Simulation summary

compound  symmetry  theory  result  observed
Ga9Ge2BiAs6  C2  r2SCAN  theoretical density 5.56 g/cc; formation energy ΔEcp relative to the most competing phases 64 meV/atom; cohesive energy 3.18 eV atom⁻¹; DOS(EF) 0.22 per eV per atom  -
monoclinic Zn3Al2Sn3N8  No. 7  r2SCAN+rVV10  theoretical density 5.95 g/cc; formation energy ΔEcp relative to the most competing phases 17 meV/atom; cohesive energy 4.35 eV atom⁻¹  -
BaNi8Al10  P4/mmm  r2SCAN  theoretical density 5.14 g/cc; formation energy ΔEcp relative to the most competing phases 96 meV/atom; cohesive energy 4.48 eV atom⁻¹; DOS(EF) 0.48 per eV per atom  -
tetragonal Ti4RuO2  No. 139  r2SCAN  theoretical density 6.42 g/cc; formation energy ΔEcp relative to the most competing phases 44 meV/atom; cohesive energy 6.24 eV atom⁻¹; DOS(EF) 0.23 per eV per atom  -
hexagonal La3RuPt2In3  No. 189  r2SCAN  theoretical density 9.70 g/cc; formation energy ΔEcp relative to the most competing phases 15 meV/atom; cohesive energy 4.95 eV atom⁻¹; DOS(EF) 0.82 per eV per atom  -
Y7AlGeSi7O28  P1  PBE0  theoretical density 4.09 g/cc; formation energy ΔEcp relative to the most competing phases 49 meV/atom  -
hexagonal YGaO3  No. 185  r2SCAN  theoretical density 5.58 g/cc; formation energy ΔEcp relative to the most competing phases 38 meV/atom; cohesive energy 6.09 eV atom⁻¹  -
Ni4Cu7Ga  P63  r2SCAN  theoretical density 9.23 g/cc; formation energy ΔEcp relative to the most competing phases 44 meV/atom; cohesive energy 4.11 eV atom⁻¹; DOS(EF) 0.46 per eV per atom  -
KIn(SH)4  I-4  r2SCAN+rVV10  theoretical density 2.32 g/cc; formation energy ΔEcp relative to the most competing phases 3 meV/atom; cohesive energy 3.09 eV atom⁻¹  -
Cs2TeF6  Fm-3m  r2SCAN  theoretical density 4.19 g/cc; cohesive energy 3.58 eV atom⁻¹  -
tetragonal KGaTe2  No. 140  r2SCAN+rVV10  theoretical density 4.80 g/cc; formation energy ΔEcp relative to the most competing phases -54 meV/atom; cohesive energy 3.08 eV atom⁻¹  -
fcc Pb  -  r2SCAN  theoretical density 11.03 g/cc; cohesive energy 2.82 eV atom⁻¹; DOS(EF) 0.49 per eV per atom  density = 11340 kg/m³ (sheet), cohesive energy = 195.2 kJ/mol